[DFT-HSE06] amorphous La50Si37Ta13 oxide (remark: a learned potential made the glass): calculated Eg including tail states = 5.36 eV
[DFT-r2SCAN] non-crystalline Si0.95Mg0.05O1.95 (remark: a learned potential made the glass): calculated Eg including tail states = 5.09 eV
[DFT-r2SCAN] non-crystalline SiAlYOxNy (Si:Al:Y = 54.5:40.5:5, O:N = 80:20) (remark: a learned potential made the glass): calculated Eg including tail states = 3.74 eV
[DFT-HSE06] amorphous Si81Ta19 oxynitride with 30% N (remark: a learned potential made the glass): calculated Eg including tail states = 3.45 eV